DFT results

compound, case, method, remark, B–C distance (attacked atom to leaving atom) [angstrom], distance of the molecule's oxygen atom from the attacked boron atom [angstrom], r(O_mol···H_transferred) [angstrom], interatomic distance between the departing C and the migrating H [angstrom]
amorphous SiBCN containing 8 atomic percent hydrogen (modeled as Si₂₈B₂₄N₅₄C₈H₁₀), "reaction B-C + H2O → B-OH + H-C of one molecule with one B-C bond, at one 1.64 Å bond picked for a low transition state and for a low product, with the attacked B bonded to 1 N and 2 C, and the leaving C to 2 B and 2 Si at angles of 91°, 117° and 121° to the bond, in the product", r2SCAN+rVV10, the glass is a bond-switching model; the molecule splits at another bond first, 2.99, 1.36, 2.50, 1.10